Computed values

formula	space group	theory	spin-orbit-induced spin splitting in the valence band [meV]	valence-band spin-splitting coefficient α [eV Å]	magnitude of the conduction-band spin splitting [meV]	k-linear conduction-band spin-splitting coefficient [eV Å]
Na3AuO2	Ibam, no. 72	r2SCAN + spin-orbit coupling	0.00	0.00	0.00	0.00